First-principles data

SnCuO₂ [No. 99], -1.2% biaxial strain in the (001) plane by PBE+D3(BJ) -> energy relative to the unstrained structure 2.647 meV/atom
NiCoGeSi [No. 4], -0.5% biaxial strain in the (100) plane by PW91 (remark: doubtful: it includes the strain energy of another functional's geometry) -> energy relative to the unstrained structure 0.516 meV/atom
ZnIn2Se4 [I-4], +1% biaxial strain in the (001) plane by PET-OMAD-S (machine-learned potential) -> energy relative to the unstrained structure 0.753 meV/atom, direction-averaged in-plane stress σip (positive for tension) 0.454 GPa
ordered Si₀.₅Ge₀.₅ [No. 44], +0.8% uniaxial strain along [100] by GFN1-xTB (tight binding) -> energy relative to the unstrained structure 0.482 meV/atom, uniaxial tensile stress (negative in compression) 0.832 GPa